First-principles data

With rev-vdW-DF2, we obtain for P$_{2}$Se [P2$_{1}$/m] an energy of formation of -0.01 eV/atom. Calculations on BaSiF$_{6}$ (barium hexafluorosilicate) [Fm$\bar{3}$m] with r2SCAN yield an energy of formation of -3.76 eV/atom. Measurements on BaSiF6 (R-3m) find a formation enthalpy of -2894 kJ/mol, or -3.749 eV/atom (298 K). With PBEsol, we obtain for HfAs2 [P4/nmm] an energy of formation of -0.79 eV/atom. With PET-OMat-S (machine-learned potential), we obtain for CuGa$_{2}$Pt [I$\bar{4}$m2] an energy of formation of -0.33 eV/atom. Calculations on Al$_{2}$As$_{3}$Ga$_{2}$P [Pmm2] with PBEsol yield an energy of formation of -0.40 eV/atom. With r2SCAN+rVV10, we obtain for AlAs$_{2}$Ga$_{2}$In$_{2}$Sb$_{3}$ [Cm] an energy of formation of -0.27 eV/atom. Calculations on LiCN (lithium cyanide) [R3m] with PBEsol yield an energy of formation of -0.20 eV/atom. In the lab, LiCN (Pnma) shows a formation enthalpy of -121 kJ/mol. With HSE06, we obtain for CdLu3N [Pm-3m] an energy of formation of -0.95 eV/atom. Calculations on Al$_{3}$Ga$_{2}$N$_{5}$ [R3m] with PET-OMat-S+D3(BJ) (machine-learned potential) yield an energy of formation of -1.16 eV/atom. Calculations on IrPtAl2 [Cmme] with LDA (remark: doubtful: it includes the strain energy of another functional's geometry) yield an energy of formation of -0.85 eV/atom. With PBEsol, we obtain for Ga$_{3}$Pd$_{2}$Sc$_{3}$Si [P$\bar{6}$2m] an energy of formation of -0.78 eV/atom. Calculations on S$_{4}$Se$_{2}$Sn$_{2}$Te [C2] with LDA yield an energy of formation of -0.28 eV/atom.